Computed values

TASK predicts that an As vacancy near the Al2O3/Ga-terminated GaAs(001) interface (distance into GaAs from interface 1: 1.7 Å (upper cation-terminated (001) face of GaAs, Al2O3 overlayer)) (remark: one site in one model; the defect moves or rebonds away from this site; includes a wider rearrangement of the stack; the same calculation in HSE06 missed its lab check) has an E_t − E_v (-1/-3), GaAs of 0.90 eV.